Crystal; Symmetry; System; Method; Remark; Barrier to splitting gaseous O2 in r2SCAN [eV]
Ca2Pt7InP3; I-4m2; (116) surface; r2SCAN meta-GGA; on (116); 0.00